Simulation summary

8-formula-unit CaTiO3 perovskite supercell with 1 Pb substituted for Ca, stress-free cell, symmetry Pm / r2SCAN+rVV10 (remark: not checked against measurements) / ECN of Pb 8.9 / maximum displacement of lead atoms from their ideal sites 0.08 Å / average distance from Ti to its bonded neighbors 1.953 Å / minimum first-shell bond length R_min of Ti 1.899 Å / ECN of Ti 5.9 / maximum displacement of titanium atoms from their ideal sites 0.08 Å